With r2SCAN, with independent particles, we obtain for Ga1 Pt1 Sr2 (R3m, No. 160) a film k at 248 nm of 1.20 and a thin-film refractive index (n) at λ = 248 nm of 1.30.
With r2SCAN+rVV10, with independent particles, we obtain for In1 Sc1 Zr2 (I4/mmm, No. 139) a film k at 248 nm of 2.06 and a thin-film refractive index (n) at λ = 248 nm of 1.62.
With r2SCAN, with independent particles, we obtain for V (Im-3m) a film k at 248 nm of 3.73 and a thin-film refractive index (n) at λ = 248 nm of 1.06.
Calculations on MgPd2In (Fm-3m) with r2SCAN, with independent particles yield a film k at 248 nm of 1.85 and a thin-film refractive index (n) at λ = 248 nm of 1.47.
Calculations on Cu2 Mg3 Pt1 (P-3m1, No. 164) with r2SCAN, with independent particles yield a film k at 248 nm of 1.79 and a thin-film refractive index (n) at λ = 248 nm of 1.05.
Calculations on Fe3 O10 Sr4 (I4/mmm, No. 139) with r2SCAN, with independent particles yield a film k at 248 nm of 0.45 and a thin-film refractive index (n) at λ = 248 nm of 1.54.
With r2SCAN, with independent particles, we obtain for La3Pd4Ge4 (Immm) a film k at 248 nm of 1.96 and a thin-film refractive index (n) at λ = 248 nm of 2.03.
Calculations on B2 CoGa with r2SCAN, with independent particles yield a film k at 248 nm of 1.85 and a thin-film refractive index (n) at λ = 248 nm of 3.14.
With r2SCAN with the gap of HSE06, with independent particles, we obtain for La6 O12 Os1 (R-3, No. 148) a film k at 248 nm of 0.39 and a thin-film refractive index (n) at λ = 248 nm of 1.89.
With r2SCAN with the gap of HSE06, with independent particles, we obtain for O7 Ti1 V2 (Pa-3, No. 205) a film k at 248 nm of 1.35 and a thin-film refractive index (n) at λ = 248 nm of 2.51.
With r2SCAN with the gap of HSE06, with independent particles, we obtain for double perovskite La2ZnRhO6 a film k at 248 nm of 0.61 and a thin-film refractive index (n) at λ = 248 nm of 2.94.
Calculations on Na1 Pb1 Pr1 (P63/mmc, No. 194) with r2SCAN, with independent particles yield a film k at 248 nm of 2.24 and a thin-film refractive index (n) at λ = 248 nm of 1.43.